{"formula": "tungsten silicide", "sg": "I4/mmm", "case": "Cd diffusing interstitially", "xc": "PBEsol on r²SCAN geometries", "remark": "not checked against measurements; a lower, disordered structure isn't counted", "migration barrier within the (001) plane [eV]": 1.08, "upper limit on the migration energy for diffusion in all three dimensions [eV]": 3.48}
{"formula": "Ta₂AlC", "sg": "P6₃/mmc", "case": "Ge diffusion by exchange with a vacancy, occupying the Al lattice site, associated with a missing Al atom", "xc": "PBEsol on r²SCAN geometries", "remark": "not checked against measurements; activation energies built on it missed their lab check", "migration barrier within the (001) plane [eV]": 0.74, "maximum saddle-point energy of the dopant-moving jumps, with the lowest dopant–vacancy pair as zero [eV]": 0.48}
{"formula": "diffusion of the pair of substitutional Cl and a vacancy on Si sites along the coincidence interface of tetragonal MoSi2(110) with N-terminated TiN(111)", "case": "commensurate 4:9 interface supercell, rotated 0.1°, TiN strained 0.9%/0.6%", "xc": "GGA-PBEsol", "remark": "the same calculation in r2SCAN missed its lab check; an idealized interface", "migration barrier E_m, [1̄11] direction [eV]": 2.58, "activation energy for in-plane migration normal to [1̄11] [eV]": 2.58, "excess migration barrier over bulk for the easiest direction [eV]": 1.17, "migration barrier in the easiest direction minus the bulk's, plus the segregation energy [eV]": -1.51}
{"formula": "single Si vacancy at the Si-terminated C11b-MoSi₂(001) surface", "case": "most stable termination, unreconstructed", "xc": "RPBE", "remark": "the same calculation in r2SCAN missed its lab check on pure metals' adatoms; this ideal face wouldn't be stable in equilibrium", "migration barrier [eV]": 1.07}
{"formula": "titanium(III) nitride", "sg": "Fm3̄m", "case": "Cr diffusing interstitially", "xc": "r²SCAN", "remark": "not checked against measurements", "3D migration barrier [eV]": 0.62, "highest saddle-point energy along the Cr diffusion path relative to bulk Cr [eV]": 8.57}
{"formula": "ZrC", "sg": "Fm-3m", "case": "Zn migration by the vacancy mechanism, on Zr's site, paired with a vacancy of Zr", "xc": "PBEsol on r²SCAN geometries", "remark": "not checked against measurements; a lower path may be missing; activation energies built on it missed their lab check", "3D migration barrier [eV]": 4.94, "maximum saddle-point energy of the dopant-moving jumps, with the lowest dopant–vacancy pair as zero [eV]": 3.71}
{"formula": "diffusion of the interstitial C along the coincidence interface of C54 TiSi2(001) with Ti-terminated TiN(111)", "case": "supercell of 7:19 surface unit cells, 4.2° in-plane rotation, -3.1% and -3.6% strain applied to TiN, indexed with a < b < c", "xc": "GGA-PBEsol", "remark": "the same calculation in r2SCAN missed its lab check; an idealized interface; not relaxed in its magnetic state; the interface was relaxed in a higher electronic state", "migration barrier E_m, [110] direction [eV]": 1.74, "activation energy for in-plane migration normal to [110] [eV]": 1.74, "excess migration barrier over bulk for the easiest direction [eV]": 0.80, "migration barrier in the easiest direction minus the bulk's, plus the segregation energy [eV]": -1.62}
{"formula": "diffusion of the interstitial N along the coincidence interface of RuAl(110) with O-terminated α-quartz SiO2(0001)", "case": "commensurate 10:6 interface supercell, rotated 0°, SiO₂ strained 1.1%/-1%", "xc": "r²SCAN", "remark": "this method missed its lab check; an idealized interface; the host has moments that may be an artifact; not relaxed in its magnetic state; the interface was relaxed in a higher electronic state", "migration barrier E_m, [001] direction [eV]": 2.04, "migration barrier E_m, [11̄0] direction [eV]": 2.04, "excess migration barrier over bulk for the easiest direction [eV]": 0.06, "migration barrier in the easiest direction minus the bulk's, plus the segregation energy [eV]": -1.47}